{"formula": "Sb2SeTe2", "case": "sheet", "xc": "DFT-PBEsol", "remark": "doubtful", "EA [eV]": 4.66}
{"formula": "GeSe", "case": "sheet, biaxially strained in plane by +6%", "xc": "DFT-PBEsol", "EA [eV]": 3.86}